hydroxylated α-Al2O3(0001), with 5.1 terminal OH and 5.1 bridging OH per nm², surface Al atom (bonded to 4 O, and to Br of the adsorbate; 1.6 Å below the adsorbate-free surface's top heavy atom) beside reacted HBr (split into Br (on Al) and H (on O)), coverage 0.73 per nm² | HSE06 ΔSCF on r2SCAN+rVV10 geometries (remark: its lab check passed, but had no case like this; other products may be lower) | Al 2p3/2 BE shift from the substrate signal 0.56 eV